DFT results

Q: What does RPBE on rescaled r2SCAN geometries give for the W_Mo-O_i pair in molybdenum in Im-3m, cubic (108-site supercell, pair separation 4.85 Å, 1 common host neighbor, O coordinated by 6 Mo) (remark: not checked against measurements)?
A: The pair binding energy (positive when binding is favorable) is 0.008 eV.

Task: estimate the PBEsol on rescaled r2SCAN geometries result for the Si-Cl pair (Si on Ru's site and Cl off-centre on a vacant Ru site) in Ru in P63/mmc (96-site supercell, 3.21 Å apart, on lattice sites 2.71 Å apart, sharing no host neighbours, Cl beside 4 Ru) (remark: the same calculation in r2SCAN missed its lab check on indium's pairs in Cu and Ag; may include binding to the vacancy beside Cl; the interaction reaches far, so further shells and periodic images may matter).
Answer: pair binding energy (positive when binding is favorable) 0.214 eV

Task: estimate the PBEsol on rescaled r2SCAN geometries result for the Mn-Ti pair (Mn on Cu's site and Ti on Cu's site) in Cu in Fm-3m (108-site supercell, 2.67 Å apart, on lattice sites 2.53 Å apart, sharing 4 host neighbours, antiparallel moments) (remark: the same calculation in r2SCAN missed its lab check on indium's pairs in Cu and Ag).
Answer: pair binding energy (positive when binding is favorable) -0.006 eV